Simulation summary

* the gas-phase dissociative ionization e⁻ + Mo(C4H6)(CO)2 → Mo(C4H6)(CO) + CO⁺ + 2 e⁻, ligand: butadiene: CCSD(T)//ωB97X-D3(BJ) (remark: not checked against measurements) 0 K thermochemical threshold energy 15.83 eV
* gas-phase dissociative electron attachment e⁻ + YCl2(NHtBu) → YCl(NHtBu)⁻ + Cl: ωB97M-V//ωB97X-D3(BJ) (remark: not checked against measurements) 0 K thermochemical threshold energy 4.33 eV
* gas-phase dissociative ionization e⁻ + Al(allyl)3 → Al(allyl)2 + allyl⁺ + 2 e⁻: CCSD(T)//ωB97X-D3(BJ) (remark: not checked against measurements) 0 K thermochemical threshold energy 10.87 eV
* gas-phase ion-pair formation e⁻ + Pd(allyl)2 → Pd(allyl)⁺ + allyl⁻ + e⁻: CCSD(T)//ωB97X-D3(BJ) (remark: not checked against measurements) 0 K thermochemical threshold energy 9.02 eV